Simulation summary

Rb6BiAsS8 (P-43m); MACE-MPA-0+D3(BJ) (machine-learned potential) (remark: doubtful: the cell and its end members may not have kept one structure); mixing energy relative to Rb3BiS4 and Rb3AsS4 in the I-43m structure: -4.595 meV atom⁻¹